DFT results

Compound & Method & Remark & Result \\
\hline
ZrOs contact to Ga2AsP(001) & r2SCAN with HSE06 band edges & this method failed its lab check & n-type barrier height 0.91 eV; p-type barrier height 0.90 eV \\
TaAl3 contact to ZnO(0001) & r2SCAN with HSE06 band edges & this method failed its lab check & n-type barrier height 0.15 eV; p-type barrier height 2.35 eV \\
P6/mmm CoSn(10-10) on P-3m1 ZrS2(0001) & r2SCAN+rVV10 & - & minimum atom–atom distance between film and substrate 2.17 Å; interfacial dipole -0.98 eV \\
CuAl2(211)/SnSe(010) [Cmcm] & r2SCAN+rVV10 & - & minimum atom–atom distance between film and substrate 2.56 Å; interfacial dipole 0.35 eV \\